SevenNet-l3i5 (machine-learned potential) run on CaCuSnO4 in I4mm, No. 107 finished: ΔH_f = -1.54 eV atom⁻¹
PET-OMat-S+D3(BJ) (machine-learned potential) run on Bi2In2Se3Te3 in Cm, No. 8 finished: ΔH_f = -0.24 eV atom⁻¹